Calculated properties

When orthorhombic Mg3 O8 V2(110) [No. 64] is calculated with r2SCAN, the surface energy per unit area is 1.0 J m-2.

When hexagonal N1 Zr3(11-22) [No. 182] is calculated with r2SCAN, the surface energy per unit area is 2.1 J m-2.

When the (107) surface of Ba2Cd [I4/mmm] is calculated with r2SCAN+rVV10, the surface energy per unit area is 0.5 J m-2.

We ran r2SCAN on cubic O1 Ta1 Zr3(100) [No. 221] and found that its surface energy per unit area is 1.8 J m-2.

When tetragonal As3 Hf2 Si1(001) [No. 115] is calculated with r2SCAN+rVV10, the surface energy per unit area is 1.1 J m-2.

We ran r2SCAN on the (010) surface of Cu2ZnGeTe2S2 [Pmn21] and found that its surface energy per unit area is 0.2 J m-2.

When the (021) surface of LaPd3Pt2 [Cmmm] is calculated with r2SCAN, the surface energy per unit area is 1.6 J m-2.

We ran r2SCAN on cubic Ca1 Ir4 Y1(211) [No. 216] and found that its surface energy per unit area is 2.1 J m-2.

We ran r2SCAN on the (11-1) facet of diopside (CaMgSi2O6) and found that its surface energy per unit area is 1.2 J m-2.

When the (100) surface of TaTe4 [P4/mcc] is calculated with r2SCAN+rVV10, the surface energy per unit area is 0.2 J m-2.

We ran r2SCAN on orthorhombic Pu1 Si1(210) [No. 62] and found that its surface energy per unit area is 1.2 J m-2.

When the (13-4) surface of MgHg7Zn8S16 [P1] is calculated with r2SCAN, the surface energy per unit area is 0.3 J m-2.